First-principles data

When SrGaPO (space group P63mc) is calculated with DFT-r2SCAN, the r²SCAN bandgap excluding SOC is 2.38 eV. When C14H10O4 (space group P2/c) is calculated with DFT-r2SCAN, the r²SCAN bandgap excluding SOC is 2.60 eV. We ran DFT-r2SCAN on KBH4 (space group P4_2/nmc) and found that its r²SCAN bandgap excluding SOC is 6.54 eV. When Ba2HgTe2F2 (space group P-4m2) is calculated with DFT-r2SCAN, the r²SCAN bandgap excluding SOC is 1.50 eV. When Na2Ag2CdCl6 (space group C2/m) is calculated with DFT-r2SCAN, the r²SCAN bandgap excluding SOC is 2.84 eV. When Tl2CaCeS4 (space group P2/m) is calculated with DFT-r2SCAN, the r²SCAN bandgap excluding SOC is 0.48 eV. When RhIr(BO3)2 (space group R-3) is calculated with DFT-r2SCAN, the r²SCAN bandgap excluding SOC is 1.65 eV. We ran DFT-r2SCAN on MgSn(PO4)2 (space group C2/m) and found that its r²SCAN bandgap excluding SOC is 3.78 eV. We ran DFT-r2SCAN on scheelite-type NaTcO4 and found that its r²SCAN bandgap excluding SOC is 3.18 eV. When BaAg2GeSe2S2 (space group C2) is calculated with DFT-r2SCAN, the r²SCAN bandgap excluding SOC is 0.69 eV. When Rb2CaThTe4 (space group P2/m) is calculated with DFT-r2SCAN, the r²SCAN bandgap excluding SOC is 1.72 eV. We ran DFT-r2SCAN on C10H10Cl2N6O (space group P-1) and found that its r²SCAN bandgap excluding SOC is 3.59 eV.